Calculated properties

At the HSE06 hybrid DFT level, the Ru_Zn defect in zinc(II) oxide (total magnetic moment 4 μB for q = +2 and 5 μB for q = +1, metastable configuration at q = +2) shows a transition level above valence band (+2/+1) of 1.10 eV and a transition level below conduction band (+2/+1) of 1.44 eV.
At the r²SCAN+rVV10 on r²SCAN geometries level, an excess Rh atom in non-crystalline MgSiO₃ (energetically preferred site of each cell, arithmetic mean over cells) (remark: not checked against measurements; a learned potential made the glass) shows a transition level above valence band (+3/+2) of 0.89 eV, a transition level above valence band (+2/+1) of 1.06 eV, a transition level above valence band (+1/0) of 2.74 eV and a transition level above valence band (0/-1) of 2.83 eV.
According to HISS, Si on Hf's site next to Si on Hf's site in monoclinic HfO2 [P21/c] (net spin 1 μB at charge -1 and 0 μB at charge -2) (remark: one charge is never the lowest (negative U); this method missed its lab check) has a transition level above valence band (-1/-2) of 5.52 eV and a transition level below conduction band (-1/-2) of 1.06 eV.
At the HSE06 hybrid DFT level, the Li_Y defect in trigonal yttrium oxyfluoride (remark: the host's gap may be too narrow) shows a transition level above valence band (0/-2) of 2.01 eV and a transition level below conduction band (0/-2) of 4.62 eV.
According to r2SCAN meta-GGA, the Fe_C defect in carbon [Fd3̄m] (most favourable atomic arrangement for each defect charge) has a transition level above valence band (0/-1) of 3.60 eV, a pressure coefficient of the transition level's height above the valence band (0/-1) of 5 meV/GPa and a pressure coefficient of the transition level's depth below the conduction band (0/-1) of 0 meV/GPa.
At the r2SCAN meta-GGA level, the Hg_Ge defect in argutite (germania) (most favourable atomic arrangement for each defect charge) (remark: not checked against measurements) shows a transition level above valence band (-1/-2) of 1.76 eV, a pressure coefficient of the transition level's height above the valence band (-1/-2) of 18 meV/GPa and a pressure coefficient of the transition level's depth below the conduction band (-1/-2) of 33 meV/GPa.
At the HSE06 (relaxed in HSE06) level, interstitial O in amorphous In-Zn oxide (In:Zn = 1:3) (at a site where it rests at charge 0 as a peroxide ion, with O bonded to Zn at 1.94 Å, Zn at 2.08 Å, Zn at 2.15 Å, and O bonded to Zn at 1.99 Å, Zn at 2.14 Å, Zn at 2.29 Å) (remark: a learned potential made the glass; not checked against measurements, and a related check on crystals missed; one site in one model; includes a lasting rearrangement of the glass) shows a transition level above valence band (0/-2) of 1.55 eV.
At the G₀W₀@r²SCAN + r²SCAN+rVV10 relaxation energies level, the Asᵢ defect in 3R-molybdenum disulphide (remark: a lower state may be missing; a charge may not be stable; an unsure finite-size correction; not converged with the cell's size; not checked against measurements) shows a transition level above valence band (+3/+2) of 0.05 eV.
At the r2SCAN meta-GGA level, the Hᵢ–S_P complex in gallium(III) phosphide (most favourable atomic arrangement for each defect charge) (remark: the pair may not be bound; not checked against measurements) shows a transition level above valence band (+2/0) of 0.36 eV, a pressure coefficient of the transition level's height above the valence band (+2/0) of -27 meV/GPa and a pressure coefficient of the transition level's depth below the conduction band (+2/0) of 8 meV/GPa.
At the HSE06 hybrid DFT level, the Bi_Sc defect in ordered Sc₀.₁₂₅Al₀.₈₇₅N [Cm] (ordered phase of the alloy) (remark: spin-orbit coupling matters here, and is left out; the host's gap may be too narrow) shows a transition level above valence band (+2/+1) of 2.30 eV, a transition level below conduction band (+2/+1) of 3.05 eV, a transition level above valence band (+1/0) of 2.88 eV and a transition level below conduction band (+1/0) of 2.46 eV.
According to HSE06 hybrid DFT, the V_N–Ge_Ga complex in gallium(III) nitride (total magnetic moment 0 μB for q = +2 and 1 μB for q = +1, metastable configuration at q = +1) (remark: the pair isn't bound at some charges) has a transition level above valence band (+2/+1) of 2.24 eV and a transition level below conduction band (+2/+1) of 0.97 eV.
At the HSE06 hybrid DFT level, Sn on Ga's site next to a vacancy of In in InGaZnO4 [P2/m] (with its cations ordered, on the In site with 6 O neighbours at a mean 2.19 Å, net spin 2 μB at charge 0 and 1 μB at charge -1) (remark: one charge is never the lowest (negative U); the same atoms are lower as another defect) shows a transition level above valence band (0/-1) of 1.03 eV and a transition level below conduction band (0/-1) of 1.99 eV.
According to r²SCAN with HSE06 band edges + a polaron self-interaction correction, the W_Ti defect in rhombohedral BTO [R3m] (remark: spin-orbit coupling matters here, and is left out; less sure for a partly filled d or f shell; the host's gap is unsure) has a transition level above valence band (+2/+1) of 3.29 eV and a transition level below conduction band (+2/+1) of 0.67 eV.
According to HSE06 hybrid DFT, the Pb_Ga defect in luzonite-type Ga₀.₇₅Al₀.₂₅As (ordered phase of the alloy) (remark: spin-orbit coupling matters here, and is left out; a charge may not be stable; this method missed its lab check) has a transition level above valence band (0/-1) of 1.67 eV and a transition level below conduction band (0/-1) of 0.01 eV.
According to G₀W₀@r²SCAN + r²SCAN relaxation energies, the Cu_Al defect in ordered In₀.₅Al₀.₅P [P4̄m2] (remark: less sure for a partly filled d or f shell; not converged with the cell's size; not checked against measurements) has a transition level above valence band (-1/-2) of 1.22 eV.
At the r²SCAN with HSE06 band edges level, Hf on Al's site in Ga7AlAs8 [F-43m] (an ordered alloy) (remark: spin-orbit coupling matters here, and is left out; less sure for a partly filled d or f shell; this method missed its lab check) shows a transition level above valence band (+1/0) of 1.32 eV and a transition level below conduction band (+1/0) of 0.17 eV.